a wurtzite Al₀.₆₇Sc₀.₃₃N(0001) thin-film capacitor with its top and bottom Mo(110) electrodes shorted together (8 cation planes thick, ordered alloy with zigzag chains of the rarer cation, at +1% biaxial strain, bcc Mo strained to fit the film, abrupt single-domain model) was studied in RPBE on r2SCAN+rVV10 geometries (remark: the same calculation in HSE06 missed its lab check), where its electron barrier (interface that the polarization points away from) equals 0.80 eV, its electron barrier (interface that the polarization points toward) equals 1.10 eV, its hole barrier (interface that the polarization points away from) equals 1.99 eV and its hole barrier (interface that the polarization points toward) equals 1.68 eV.

Within optB88-vdW//rev-vdW-DF2, the reaction Al(CH3CH(CH2)CH3)* + H* → Al* + CH3CH(CH3)CH3* on Al-terminated Ni2Al3(10-11) (remark: the same calculation in rev-vdW-DF2 missed its lab check) is found to have an activation barrier from the separately adsorbed reactants of 1.94 eV.